Compound & Symmetry & Method & Result \\
\hline
K3NaO2 & Ibam & PBE & volume per atom 20.2 Å³/atom \\
RbSn & P42/nnm & HSE06 & calculated smallest direct band-gap energy E$_{g}$,dir 0.98 eV \\
Na$_{2}$FeS$_{2}$ & Ibam & r²SCAN & total magnetic moment per atom 0.00 Bohr magnetons per atom \\
LiSrAs & Pnma & PBE & density ρ 4.00 g cm⁻³; decomposition energy (negative if stable) -62 meV/atom; cohesive energy (E$_{coh}$) 3.10 eV per atom \\